{"formula": "(110) face of bare molybdenum", "case": "ordered monolayer of the thiol C10H5F17S (R-SH → RS* + ½ H2, R = 1H,1H,2H,2H-perfluorodecyl), grafting density 3.58 molecules/nm², 1 per simulation cell", "xc": "rev-vdW-DF2", "total number of gauche linkages in the tails [per cell]": 0, "average number of bonds to the surface [per molecule]": 3, "average S–Mo bond length (molecule–surface) [Å]": 2.52}
{"formula": "decomposition of surface-bound CH₂C(O)CHCCHCH to surface-bound CH₂C(O)CHCCHC and hydrogen adatom on Rh(111)", "xc": "harmonic transition-state theory on optB88-vdW//rev-vdW-DF2", "remark": "the same calculation in rev-vdW-DF2 missed its lab check on barriers", "log₁₀ of the forward rate constant kf (s⁻¹) at 200 °C": 7.8, "log₁₀ of the forward rate constant kf (s⁻¹) at 300 °C": 8.7, "log₁₀ of the forward rate constant kf (s⁻¹) at 400 °C": 9.4, "base-10 logarithm of the per-site reverse rate constant in s⁻¹ at 300 °C and unit coverages": 8.8}
{"formula": "bare ruthenium(0001)", "case": "reaction HfCp(NMe2)3 → Hf(C5H5)(NMe2)2* + NMe2* (HfCp(NMe2)3 = (cyclopentadienyl)tris(dimethylamido)hafnium) at a full inhibitor layer of butanoic acid (bound by nPrCOOH → C4H7O2* + ½ H2; 6.3 per nm²), slab cell with a surface area of 1.57 nm²", "xc": "rev-vdW-DF2//r2SCAN+rVV10", "remark": "not checked against measurements; a surface atom is drawn up, over an unknown barrier; an inhibitor lifts off the surface, over an unknown barrier; from a constrained structure, not a true saddle; includes a rearrangement of the surface; its electronic state is in doubt; the inhibitors move aside, over an unknown barrier", "energy of the transition state with respect to the separated reactants [eV]": 5.71, "activation barrier relative to the adsorbed state [eV]": 6.24, "shift of the transition-state energy by the inhibitor, inhibited less uninhibited surface, each at its best site [eV]": 7.48}
{"formula": "amorphous-phase InGaZnO₄", "case": "Zn atom (bonded to 4 O; 3.81 Å from the defect) at interstitial H (charge -1; as H on metal; nearest metals Zn at 1.7 Å, Zn at 1.7 Å, Ga at 2.8 Å, Zn at 3.4 Å and Ga at 3.5 Å)", "xc": "DFT (r2SCAN)", "remark": "such values missed their lab check; a learned potential made the glass; usually not the lowest form at this charge; includes a lasting rearrangement of the glass", "⁶⁷Zn NQCC (C_Q) [MHz]": -17.6, "electric field gradient asymmetry parameter": 0.44}
{"formula": "the gas-phase dissociative electron attachment e⁻ + WHCl3 → WCl3 + H⁻", "xc": "B2GP-PLYP-D3(BJ)//ωB97X-D3(BJ)", "remark": "not checked against measurements", "thermochemical threshold Eth(0 K) [eV]": 2.29}
{"formula": "atomic H adsorbed on α-quartz SiO2(0001) with 9.7 F per nm²", "case": "coverage 0.70 per nm²", "xc": "r2SCAN+rVV10", "min. nonbonded d(H···Si), H in adsorbate, Si in surface [Å]": 3.23}
{"formula": "distorted cubic TaN(100), bare, with adsorbed H₂", "case": "non-dissociative adsorption, θ = 0.65 nm⁻²", "xc": "r2SCAN+rVV10", "remark": "the thin slab distorts; the surface is metastable, as it has a lower form", "adsorbate net charge from Bader analysis [e]": 0.00, "ΔWF on adsorption [eV]": -0.13}
{"formula": "hydroxylated (0001) surface of α-Al₂O₃ at a bridging OH coverage of 15.3 nm⁻²", "case": "band of the Hf-O stretch of O bonded to two Al and Hf (mixed with the skeletal bend at Al bonded to six O; Al-O stretch of O bonded to two Al and Hf; one mode per cell) at the reacting site before the step O-HfCl3* + H2O → O-HfCl2(OH)* + HCl (earlier: HfCl4 binds at O-H and loses Cl as HCl), A_cell = 1.4 nm²", "xc": "rev-vdW-DF2", "remark": "not checked against measurements", "integrated IR absorption intensity per cell, polarised along the surface normal [km/mol]": 120}
{"formula": "elementary step SiCl₃F* → SiCl₃* + F* at the Ni/Si-terminated (111) surface of NiSi", "xc": "optB88-vdW//rev-vdW-DF2", "remark": "not checked against measurements", "reaction energy for separately adsorbed reactants and products [eV]": -1.27}
{"formula": "gas-phase dissociative ionization e⁻ + Al(acac) → Al + acac⁺ (rearranged) + 2 e⁻", "case": "acac: acetylacetonato", "xc": "CCSD(T)//ωB97X-D3(BJ)", "remark": "not checked against measurements", "thermochemical threshold Eth(0 K) [eV]": 13.53}
{"formula": "CH₃N(CH₂)NH₂(ads) on β-Mo₂N(001) (Mo/N-term.)", "xc": "rev-vdW-DF2", "remark": "this method missed its lab check", "E_form (ref. CH₄(g), NH₃(g), H₂(g)) [eV]": 1.52}
{"formula": "monoclinic ZrO₂", "case": "V_Zr–Ti_Zr pair, lowest-energy state along the hop path", "xc": "DFT-PBEsol", "remark": "a rival form or path lies close; not checked against measurements", "lowest principal elastic dipole moment at charge -4 and EF = Ev (positive sign: defect expands the lattice) [eV]": -1.6, "middle eigenvalue of the elastic dipole tensor, charge state -4, EF at the valence band maximum (positive for lattice expansion) [eV]": 3.4, "most positive principal value of the elastic dipole tensor for charge state -4, Fermi level pinned at the VBM (positive for an expansive defect) [eV]": 17.8}